At the HISS level, a near-interface Si dangling bond with three Si back-bonds at HfSiO$_4$/Si(001) (0.5 Å into the Si from interface 2, the lower (001) face of Si against HfSiO4, total charge 0, reaction: Si• + H2 → Si-H + H) (remark: one path at one site in one model; the released atom ends up bonded, not free; an end point may not be fully relaxed; more than one step, with one saddle converged; the same calculation in HSE06 missed its lab check) shows an E$_a$ (forward) of 1.08 eV.
At the r2SCAN level, a regular Si-O bond near the interface of SiO2 on Si0.75Ge0.25(001) strained to Si (0.6 Å into the Si0.75Ge0.25 from interface 1, total charge 0, reaction: Si-O + H2 → Si-H + H-O) (remark: one path at one site in one model; the reactants have a lower arrangement; not checked against measurements) shows an E$_a$ (forward) of 2.35 eV and an energy of reaction (final minus initial state) of 1.75 eV.
At the HSE06 level, an O vacancy near the interface of SiO$_2$ on the polar faces of 4H-SiC (0.9 Å into the amorphous SiO2 from interface 1, the Si face, (0001), of 4H-SiC against SiO2, total charge 0, reaction: Si-Si + H2 → Si-H + H-Si) (remark: one path at one site in one model; may include a change elsewhere in the stack; not checked against measurements) shows an E$_a$ (forward) of 1.48 eV, a reverse barrier of 2.46 eV and an energy of reaction (final minus initial state) of -0.99 eV.
At the HSE06 level, an O vacancy near the interface of amorphous Al2O3 on amorphous In3GaZn2O8 (2.4 Å into the amorphous In3GaZn2O8 from interface 2, total charge 0, reaction: the O vacancy + H2 → 2 H on its cations) (remark: one path at one site in one model; not checked against measurements) shows an E$_a$ (forward) of 1.52 eV, a reverse barrier of 1.09 eV and an energy of reaction (final minus initial state) of 0.44 eV.
According to HISS, a Si dangling bond (backed by three C) near the interface of Al2O3 on 4H-SiC(0001) (0.8 Å into the 4H-SiC from interface 1, the Si face, (0001), of 4H-SiC against Al2O3, total charge +1, reaction: Si-H + H in a bond of the channel → bare Si + H2) (remark: one path at one site in one model; an end point may not be fully relaxed; more than one step, with one saddle converged; the same calculation in HSE06 missed its lab check) has an E$_a$ (forward) of 0.13 eV.
At the HSE06 level, the •SiO_3 dangling-bond defect in the near-interface region of a nitrided SiO$_2$/Si(001) stack (5.8 Å into the amorphous SiO2 from interface 1, total charge 0, reaction: Si• + H2 → Si-H + H) (remark: one path at one site in one model; this method missed its lab check) shows an E$_a$ (forward) of 0.38 eV, a reverse barrier of 0.21 eV and an energy of reaction (final minus initial state) of 0.17 eV.
According to r2SCAN, a Ge dangling bond backed by two Ge atoms and one Si atom near the interface of SiO$_2$ on Si$_{0.25}$Ge$_{0.75}$(001) at its own lattice constant (0.5 Å into the Si0.25Ge0.75 from interface 2, total charge +1, reaction: Ge-H + H on an anion → bare Ge + H2) (remark: one path at one site in one model; the same calculation in HSE06 missed its lab check) has an E$_a$ (forward) of 0.51 eV, a reverse barrier of 0.33 eV and an energy of reaction (final minus initial state) of 0.18 eV.
At the HSE06 level, regular Hf–O bond near the interface between amorphous In$_3$GaZn$_2$O$_8$ and amorphous HfO$_2$ on top of it (1.7 Å into the amorphous HfO2 from interface 1, total charge 0, reaction: among the atoms of Hf-O + H2, a step that breaks Zn-O and H-H and forms In-H, Zn-O and O-H) (remark: one path at one site in one model; a more direct path may be much lower; not checked against measurements) shows an E$_a$ (forward) of 0.38 eV and a reverse barrier of 0.60 eV.
According to r2SCAN, a Si dangling bond back-bonded to three N atoms near the interface of Si$_3$N$_4$ on the polar faces of GaN (5.1 Å into the amorphous Si3N4 from interface 2, the N face, (000-1), of GaN against Si3N4, total charge 0, reaction: Si• + HF → Si-F + H) (remark: one path at one site in one model; the start was held apart, and is no minimum; a higher saddle may be missing; more than one step, with one saddle converged; the path dips below its start; not checked against measurements) has an E$_a$ (forward) of 0.19 eV.
According to RPBE, regular Al–O bond near the interface between amorphous InGaZn$_4$O$_7$ and amorphous Al$_2$O$_3$ on top of it (2.9 Å into the amorphous Al2O3 from interface 1, total charge 0, reaction: Al-O + H2 → Al-H + H-O) (remark: one path at one site in one model; the reactants have a lower arrangement; not checked against measurements) has an E$_a$ (forward) of 0.29 eV and an energy of reaction (final minus initial state) of 0.15 eV.
At the r2SCAN level, regular O site near the interface between amorphous InGaZn$_4$O$_7$ and amorphous HfO$_2$ on top of it (0.9 Å into the amorphous InGaZn4O7 from interface 2, total charge +1, reaction: O-H → H on another O, sought towards the channel's middle) (remark: one path at one site in one model; not checked against measurements) shows an E$_a$ (forward) of 0.08 eV, a reverse barrier of 0.35 eV and an energy of reaction (final minus initial state) of -0.27 eV.
At the HISS level, an As DB (neighbors: 2 Ga, 1 Al) near the Al$_2$O$_3$/GaAs(001) interface (As-terminated GaAs) (1.0 Å into the GaAs from interface 2, the lower As-terminated (001) face of GaAs against Al2O3, total charge 0, reaction: As• + H2O → As-OH + H) (remark: one path at one site in one model; the released atom ends up bonded, not free; an end point may not be fully relaxed; more than one step, with one saddle converged; the path dips below its start; the reactants have a lower arrangement; not checked against measurements) shows an E$_a$ (forward) of 1.14 eV.